According to Meep, on r²SCAN, orthorhombic CaNi2Al in Pmma, no. 51 has a wire-grid extinction ratio at 193 nm of 7.8 dB and a wire-grid transmittance at 193 nm of 21 %.
According to Meep, on r²SCAN+rVV10, La3ZnO in Imma has a wire-grid extinction ratio at 193 nm of 9.0 dB and a wire-grid transmittance at 193 nm of 22 %.
At the Meep, on r²SCAN with the gap of HSE06 level, rhombohedral La2FeAlO6 in R-3, no. 148 shows a wire-grid extinction ratio at 193 nm of 10.6 dB and a wire-grid transmittance at 193 nm of 52 %.
According to Meep, on r²SCAN+rVV10, hexagonal KNd3Te4 in P63/mmc, no. 194 has a wire-grid extinction ratio at 193 nm of 22.6 dB and a wire-grid transmittance at 193 nm of 28 %.
According to Meep, on r²SCAN, monoclinic Ni2Pd3 in C2/c, no. 15 has a wire-grid extinction ratio at 193 nm of 8.5 dB and a wire-grid transmittance at 193 nm of 22 %.
At the Meep, on r²SCAN+rVV10 level, Na4Sn2Bi5 in P2/m shows a wire-grid extinction ratio at 193 nm of 11.2 dB and a wire-grid transmittance at 193 nm of 25 %.
According to Meep, on r²SCAN, monoclinic Ba2YAs3 in C2/m, no. 12 has a wire-grid extinction ratio at 193 nm of 24.1 dB and a wire-grid transmittance at 193 nm of 29 %.
At the Meep, on r²SCAN with the gap of HSE06 level, GaAl2N3 in Cm shows a wire-grid extinction ratio at 193 nm of 8.1 dB and a wire-grid transmittance at 193 nm of 52 %.
According to Meep, on r²SCAN+U with the gap of HSE06, mcbirneyite (Cu3V2O8) has a wire-grid extinction ratio at 193 nm of 32.3 dB and a wire-grid transmittance at 193 nm of 28 %.
At the Meep, on r²SCAN level, monoclinic CuAsO4 in C2/c, no. 15 (gap: own, wavelength: 193, period: 100, width: 30, height: 150) shows a wire-grid extinction ratio at 193 nm of 12.0 dB and a wire-grid transmittance at 193 nm of 44 %.
According to Meep, on PBEsol, LaPd2Ga3 in P6/mmm (gap: HSE06, wavelength: 193, period: 100, width: 30, height: 150) has a wire-grid extinction ratio at 193 nm of 18.7 dB and a wire-grid transmittance at 193 nm of 31 %.
According to Meep, on r²SCAN+U with the gap of VASP's G0W0 from r²SCAN, monoclinic NiWO4 (gap: G0W0, wavelength: 193, period: 100, width: 30, height: 150) has a wire-grid extinction ratio at 193 nm of 26.6 dB and a wire-grid transmittance at 193 nm of 28 %.
At the Meep, on r²SCAN with the gap of HSE06 level, rhombohedral GdHIF in R-3m, no. 166 shows a wire-grid extinction ratio at 193 nm of 22.8 dB and a wire-grid transmittance at 193 nm of 17 %.
At the Meep, on r²SCAN level, orthorhombic Y3Ag3Al8 in Immm, no. 71 shows a wire-grid extinction ratio at 193 nm of 10.7 dB and a wire-grid transmittance at 193 nm of 27 %.
According to Meep, on r²SCAN, orthorhombic TaMnP in Pnma, no. 62 has a wire-grid extinction ratio at 193 nm of 27.9 dB and a wire-grid transmittance at 193 nm of 28 %.
According to Meep, on r²SCAN+U with the gap of HSE06, sodium vanadium jarosite (NaV3(SO4)2(OH)6) has a wire-grid extinction ratio at 193 nm of 4.0 dB and a wire-grid transmittance at 193 nm of 72 %.
According to Meep, on r²SCAN with the gap of HSE06, rhombohedral CuInAl4S8 in R3m, no. 160 has a wire-grid extinction ratio at 193 nm of 33.6 dB and a wire-grid transmittance at 193 nm of 19 %.
According to Meep, on r²SCAN with the gap of G0W0 from r²SCAN, orthorhombic SrLa2O4 in Cmce, no. 64 (gap: G0W0, wavelength: 193, period: 100, width: 30, height: 150) has a wire-grid extinction ratio at 193 nm of 6.4 dB and a wire-grid transmittance at 193 nm of 61 %.
According to Meep, on r²SCAN+rVV10, tetragonal Mg5Sn2 in P42/mnm, no. 136 has a wire-grid extinction ratio at 193 nm of 1.3 dB and a wire-grid transmittance at 193 nm of 28 %.
At the an index that was given by hand level, cubic Ag3TiSe4 in P-43m, no. 215 (gap: HSE06, wavelength: 193, period: 100, width: 30, height: 150) (remark: with an index that was given by hand) shows a wire-grid extinction ratio at 193 nm of 17.3 dB, a wire-grid transmittance at 193 nm of 28 %, a film's refractive index n at 193 nm of 1.59 and a film's extinction coefficient k at 193 nm of 1.15.
According to Meep, on r²SCAN with the gap of HSE06, tetragonal Bi2O2Te in I4/mmm, no. 139 has a wire-grid extinction ratio at 193 nm of 15.3 dB and a wire-grid transmittance at 193 nm of 28 %.
At the Meep, on r²SCAN+rVV10 level, tetragonal In4S in I4/m, no. 87 shows a wire-grid extinction ratio at 193 nm of 5.6 dB and a wire-grid transmittance at 193 nm of 26 %.
At the Meep, on r²SCAN+rVV10 level, nevskite (BiSe) shows a wire-grid extinction ratio at 193 nm of 4.5 dB and a wire-grid transmittance at 193 nm of 18 %.
At the Meep, on r²SCAN+rVV10 level, Sr3Bi2O in Cmcm shows a wire-grid extinction ratio at 193 nm of 11.6 dB and a wire-grid transmittance at 193 nm of 24 %.
According to Meep, on r²SCAN, rhombohedral CaC6 has a wire-grid extinction ratio at 193 nm of 5.7 dB and a wire-grid transmittance at 193 nm of 43 %.
According to Meep, on r²SCAN+U with the gap of HSE06, cubic Lu2Mn2O7 in Fd-3m, no. 227 has a wire-grid extinction ratio at 193 nm of 22.0 dB and a wire-grid transmittance at 193 nm of 29 %.
According to Meep, on r²SCAN, trigonal Ni6H in P-3m1, no. 164 has a wire-grid extinction ratio at 193 nm of 12.9 dB and a wire-grid transmittance at 193 nm of 25 %.
According to Meep, on r²SCAN+rVV10, cubic La3AlO in Pm-3m, no. 221 has a wire-grid extinction ratio at 193 nm of 9.5 dB and a wire-grid transmittance at 193 nm of 24 %.
According to Meep, on r²SCAN, orthorhombic Ti4O in Pmmm, no. 47 has a wire-grid extinction ratio at 193 nm of 8.1 dB and a wire-grid transmittance at 193 nm of 24 %.
According to Meep, on r²SCAN with the gap of HSE06, rhombohedral AlSiTe in R-3m, no. 166 has a wire-grid extinction ratio at 193 nm of 18.3 dB and a wire-grid transmittance at 193 nm of 37 %.
At the Meep, on r²SCAN with the gap of HSE06 level, monoclinic CuTaO3 in C2/m, no. 12 shows a wire-grid extinction ratio at 193 nm of 24.6 dB and a wire-grid transmittance at 193 nm of 26 %.
According to Meep, on r²SCAN+U with the gap of HSE06, trigonal Sc4V2O9 in P-3c1, no. 165 has a wire-grid extinction ratio at 193 nm of 7.9 dB and a wire-grid transmittance at 193 nm of 52 %.